First-principles data

Compound, Space group, Functional, r2SCAN phonon thermal conductivity in the a direction at room temperature from Boltzmann transport theory [W/m·K], κph(300 K) parallel to b from the Peierls–Boltzmann equation at the r²SCAN level [W/m·K], c-axis κ_lat at room temperature from first-principles Boltzmann transport (r²SCAN) [W/m·K], "Λ50 at room temperature (phonon BTE, r2SCAN) [nm]", "Lattice contribution to the thermal conductivity at room temperature (directional average, single isotope per element, r2SCAN + BTE) [W/m·K]", 4ph scattering rate Γ_4ph normalised by the total rate for heat-carrying modes at room temperature (BTE with r2SCAN force constants) [%]
Ag2InAlO4, "P-3m1, No. 164", r2SCAN, 14.25, 14.25, 17.88, 41.0, 15.58, 12.6
Ag2Ga2TeSe3, C2, r2SCAN, 0.79, 0.75, 0.90, 12.0, 0.81, 25.0